Computed values

RbLiCN2 (P2/c) by r2SCAN -> electron density of states mass 1.1 m_e, effective density of conduction states at 300 K 2.9e+19 per cm³, distance to the next conduction band 0.20 eV, hole mass 1.7 m_e, hole density of states mass 3.4 m_e, effective density of valence states at 300 K 1.6e+20 per cm³
RbAuH (Cmmm, orthorhombic) by r2SCAN+rVV10 shifted to the HSE06 gap -> refractive index at long wavelengths 2.26, electronic permittivity 5.11, refractive index at 589 nm 2.46, birefringence at long wavelengths 0.404, birefringence at 589 nm 0.588, onset of direct absorption at 1 per μm 1.66 eV